Bi2O2Se (I4/mmm), Ru substituting for Bi, 6.25% Ru
functional: PBEsol+DMFT
largest paramagnetic-state d-shell local moment at long times: 4.447 μB
maximum instantaneous local moment of a d shell: 4.499 μB

Ti4MoC4N (R-3m)
functional: PBEsol+DMFT
largest paramagnetic-state d-shell local moment at long times: 0.081 μB
maximum instantaneous local moment of a d shell: 1.726 μB

Cr$_{2}$TiW$_{2}$N$_{5}$ (P3m1, #156), neutral missing tungsten atom (v$_{W}$) (site 1 of 2), 40 atoms per supercell
functional: PBEsol+DMFT
largest paramagnetic-state d-shell local moment at long times: 2.845 μB
maximum instantaneous local moment of a d shell: 3.159 μB

Cs$_{2}$VF$_{4}$ (I4/mmm, #139), sulfur on the fluorine site (S$_{F}$) (next to 1 V), sublattice concentration 1/20
functional: PBEsol+DMFT
remark: not the ground state
largest paramagnetic-state d-shell local moment at long times: 2.961 μB
maximum instantaneous local moment of a d shell: 2.999 μB

α-Ga$_{2}$O$_{3}$, iron on the gallium site (Fe$_{Ga}$), sublattice concentration 1/16
functional: PBEsol+DMFT
largest paramagnetic-state d-shell local moment at long times: 4.718 μB
maximum instantaneous local moment of a d shell: 4.744 μB

Cr$_{5}$Co(100) slab (Cmmm, #65), thickness t = 4.0 Å
functional: PBEsol+DMFT
largest paramagnetic-state d-shell local moment at long times: 1.387 μB
maximum instantaneous local moment of a d shell: 2.464 μB
m*/m$_{band}$: 1.964

Cu$_{3}$AlS$_{4}$ (I-42m, #121)
functional: PBEsol+DMFT
largest paramagnetic-state d-shell local moment at long times: 0.038 μB
maximum instantaneous local moment of a d shell: 0.486 μB

CoAsS (Pmn2$_{1}$, #31), oxygen on the sulfur site (O$_{S}$), sublattice concentration 1/8
functional: PBEsol+DMFT
largest paramagnetic-state d-shell local moment at long times: 0.053 μB
maximum instantaneous local moment of a d shell: 1.346 μB

FeCoSn$_{4}$(100) slab (I422, #97), thickness t = 6.3 Å
functional: PBEsol+DMFT
largest paramagnetic-state d-shell local moment at long times: 1.335 μB
maximum instantaneous local moment of a d shell: 2.024 μB
m*/m$_{band}$: 2.356

TiO$_{2}$-II, rhodium on the titanium site (Rh$_{Ti}$), sublattice concentration 1/8
functional: PBEsol+DMFT
largest paramagnetic-state d-shell local moment at long times: 0.776 μB
maximum instantaneous local moment of a d shell: 1.395 μB

Au$_{5}$Sn (R32, #155), palladium on the tin site (Pd$_{Sn}$), sublattice concentration 1/4
functional: PBEsol+DMFT
largest paramagnetic-state d-shell local moment at long times: 0.021 μB
maximum instantaneous local moment of a d shell: 0.615 μB

Sc$_{3}$Ru$_{2}$PdIn$_{3}$(10-10) slab (P-62m, #189), thickness t = 19.8 Å
functional: PBEsol+DMFT
largest paramagnetic-state d-shell local moment at long times: 0.086 μB
maximum instantaneous local moment of a d shell: 1.468 μB
m*/m$_{band}$: 1.053

MnFe5CoNi5 (P4mm)
functional: PBEsol+DMFT
largest paramagnetic-state d-shell local moment at long times: 2.056 μB
maximum instantaneous local moment of a d shell: 2.491 μB

TiCuAl (Imma, #74), gallium on the aluminum site (Ga$_{Al}$), sublattice concentration 1/12
functional: PBEsol+DMFT
largest paramagnetic-state d-shell local moment at long times: 0.540 μB
maximum instantaneous local moment of a d shell: 1.723 μB

TiCo$_{2}$Al$_{2}$ (I4/mmm, #139), niobium on the titanium site (Nb$_{Ti}$), sublattice concentration 1/5
functional: PBEsol+DMFT
largest paramagnetic-state d-shell local moment at long times: 0.615 μB
maximum instantaneous local moment of a d shell: 1.726 μB

HfW2RuO8 (Cmm2)
functional: PBEsol+DMFT
largest paramagnetic-state d-shell local moment at long times: 0.065 μB
maximum instantaneous local moment of a d shell: 1.277 μB

C40 NbGe$_{2}$(0001) slab, thickness t = 6.8 Å
functional: PBEsol+DMFT
largest paramagnetic-state d-shell local moment at long times: 0.195 μB
maximum instantaneous local moment of a d shell: 1.767 μB
m*/m$_{band}$: 1.100

LuCu2O4 (I41/a), Zn substituting for Cu, 1 in 8
functional: PBEsol+DMFT
remark: doubtful: the cells may differ in a second way, such as a distortion that only some of them made, so their differences needn't come from the stated change
largest paramagnetic-state d-shell local moment at long times: 0.528 μB

Fe$_{3}$Ir (P4/mmm, #123)
functional: PBEsol+DMFT
largest paramagnetic-state d-shell local moment at long times: 2.398 μB
maximum instantaneous local moment of a d shell: 2.679 μB

Mn$_{2}$ZrWO$_{8}$ (Cmmm, #65)
functional: PBEsol+DMFT
remark: not the ground state
largest paramagnetic-state d-shell local moment at long times: 3.897 μB
maximum instantaneous local moment of a d shell: 3.976 μB

α-AgAlO$_{2}$, nickel on the aluminum site (Ni$_{Al}$), 14.3% Ni-doped
functional: PBEsol+DMFT
largest paramagnetic-state d-shell local moment at long times: 1.533 μB
maximum instantaneous local moment of a d shell: 1.706 μB

Pd5Ni3 (P4/mmm)
functional: PBEsol+DMFT
largest paramagnetic-state d-shell local moment at long times: 0.695 μB
maximum instantaneous local moment of a d shell: 1.062 μB

Y$_{2}$Ir$_{3}$Rh (R-3m, #166)
functional: PBEsol+DMFT
largest paramagnetic-state d-shell local moment at long times: 0.030 μB
maximum instantaneous local moment of a d shell: 1.238 μB
m*/m$_{band}$: 1.017

Fe$_{4}$PtPd$_{2}$Ni$_{3}$(110) slab (P4mm, #99), thickness t = 3.7 Å
functional: PBEsol+DMFT
largest paramagnetic-state d-shell local moment at long times: 2.907 μB
maximum instantaneous local moment of a d shell: 3.011 μB